intermetallic Ta2Co5NiAl4 [I4/mmm] by rev-vdW-DF2 (remark: doubtful: it includes the strain energy of another functional's geometry) => formation energy from the elements -0.49 eV per atom
MgCdTeSe [P4/mmm] by hybrid DFT (HSE06) (remark: doubtful: it includes the strain energy of another functional's geometry) => formation energy from the elements -0.77 eV per atom
TiPt3SiGe [P-6m2] by MACE-MPA-0 (machine-learned potential) => formation energy from the elements -0.43 eV per atom
U2PtC2 [I4/mmm] by DFT (PBEsol) => formation energy from the elements -0.28 eV per atom
zirconium molybdenum silicide (ZrMoSi) [I4/mmm] by hybrid DFT (HSE06) (remark: doubtful: it includes the strain energy of another functional's geometry) => formation energy from the elements -0.72 eV per atom
Cu3AgGe2S4Se2 [P1] by PET-OMat-S (machine-learned potential) => formation energy from the elements -0.28 eV per atom
Ag2CdSiTe4 [Aem2] by PET-OMat-S (machine-learned potential) => formation energy from the elements -0.13 eV per atom
intermetallic MnPtPdNi5 [P4/mmm] by DFT (PBEsol) => formation energy from the elements -0.03 eV per atom
intermetallic Co4IrNiAl2 [Cmmm] by DFT-LDA (remark: doubtful: it includes the strain energy of another functional's geometry) => formation energy from the elements -0.30 eV per atom
Gd2CuPtAl8Ge4 [C2/m] by SevenNet-l3i5 (machine-learned potential) => formation energy from the elements -0.54 eV per atom
CrMnSb2O8 [Cmmm] by TM (remark: doubtful: it includes the strain energy of another functional's geometry) => formation energy from the elements -1.76 eV per atom
CuIn4Sb4S [R3m] by DFT (r2SCAN) => formation energy from the elements -0.15 eV per atom
C21H12OSe2 [P2/c] by r2SCAN+rVV10 => formation energy from the elements 0.02 eV per atom
Mg2Hf2Pt4SbAs3 [C2] by DFT-LDA (remark: doubtful: it includes the strain energy of another functional's geometry) => formation energy from the elements -0.78 eV per atom
intermetallic Co2Rh5Pt [I4/mmm] by DFT (PBEsol) => formation energy from the elements 0.03 eV per atom
Bi4SSe5 [C2/m] by DFT (PBEsol) => formation energy from the elements -0.29 eV per atom
epsilon-NbN by RPA@r2SCAN => formation energy from the elements -1.02 eV per atom; vs experiment: NbN (phase not stated): formation enthalpy -237.7 kJ/mol (298 K)
calcium ruthenium zinc oxide (Ca2RuZnO6) [I4/m] by DFT (PBEsol) => formation energy from the elements -1.90 eV per atom
intermetallic Cu3Rh [P6_3/mmc] by DFT (PBEsol) => formation energy from the elements 0.06 eV per atom
intermetallic Au12InSn2 [I4/m] by TM (remark: doubtful: it includes the strain energy of another functional's geometry) => formation energy from the elements -0.09 eV per atom
BaSCl [C2/m] by r2SCAN+rVV10 (remark: doubtful: it includes the strain energy of another functional's geometry) => formation energy from the elements -2.29 eV per atom
nickel palladium germanide (NiPd3Ge4) [Pm] by SOGGA11 (remark: doubtful: it includes the strain energy of another functional's geometry) => formation energy from the elements -0.50 eV per atom
Sb2S2Te [I4/mmm] by RPA@r2SCAN => formation energy from the elements -0.09 eV per atom
SnGe4Se2Te3 [R3m] by r2SCAN-L (remark: doubtful: it includes the strain energy of another functional's geometry) => formation energy from the elements -0.10 eV per atom
zirconium platinum ruthenium silicide (Zr2PtRu3Si4) [P-4m2] by AM05 => formation energy from the elements -0.78 eV per atom
copper tin zinc oxide (CuSn2Zn3O6) [P4mm] by DFT-LDA => formation energy from the elements -1.32 eV per atom
beryllium cadmium sulfide (Be3CdS4) [P-43m] by DFT (PBEsol) => formation energy from the elements -0.88 eV per atom
HgPb4S3Se2 [I4/mmm] by PET-OMat-S (machine-learned potential) => formation energy from the elements -0.42 eV per atom
intermetallic MnNi14Sn [P4/mmm] by MACE-MPA-0 (machine-learned potential) => formation energy from the elements -0.05 eV per atom
Sn2GeS3 [C2/c] by AM05 (remark: doubtful: it includes the strain energy of another functional's geometry) => formation energy from the elements -0.38 eV per atom
Cs2SnCl3Br [I4mm] by MACE-MPA-0 (machine-learned potential) => formation energy from the elements -1.68 eV per atom
intermetallic Mn5Au7 [C2/m] by MACE-MPA-0 (machine-learned potential) => formation energy from the elements -0.06 eV per atom